{"compound": "CO2", "space_group": "Fm-3m", "method": "PBEsol", "remark": "doubtful: it includes the strain energy of another functional's geometry", "E_f [eV/atom]": 2.17}
{"compound": "CdNa2SiSeS3", "space_group": "P2", "method": "PET-OMat-S (machine-learned potential)", "average volume per atom [Å³/atom]": 22.5}